Simulation summary

Formula; Space group; System; Functional; Remark; Result
CdTiSi2O7; C2; on the lattice of CdZrSi2O7; M08-SO; -; calculated band gap 7.69 eV
orthorhombic Cs6O2ClBr; Cmmm; -; WC; -; calculated smallest direct gap 0.843 eV
Li6UO6; R-3m; +2% uniaxial strain along [1-100]; PBEsol+SOC; -; calculated smallest direct gap 1.810 eV
monoclinic TiPtSn2S8; P2/m; -; DFT (LDA); doubtful: it includes the strain energy of another functional's geometry; formation energy -0.76 eV/atom